Calculated properties

Within PBEsol on HSE06 geometries, B on C's site in 4H-SiC (P63mc) (4H polytype, charge 0, spin 1/2, on the quasi-cubic site of C, about C1 symmetry, nucleus: C with 4 Si at 1.87 to 1.89 Å, 3.07 Å from the atom with the most spin) is found to have an isotropic HFCC for ¹³C of 1.94 MHz, a b(¹³C) (where A∥ = a + 2b) of 2.85 MHz and a spin density integrated over the atom's Voronoi cell of 0.026 electrons.